First-principles data

Si2C (I-4m2), (100) surface plane, thickness t = 8.1 Å
functional: MS0
work function: 4.63 eV

Ba4SiGe (R-3m), (11-20) surface plane, thickness t = 8.3 Å
functional: GGA-PBEsol
work function: 2.54 eV

Nb3S4 (P-3m1), isolated sheet, 2-layer slab
functional: LDA
work function: 5.89 eV

PdPtSi4 (R-3m), (11-20) surface plane, thickness t = 4.1 Å
functional: MS-B86bl
work function: 4.41 eV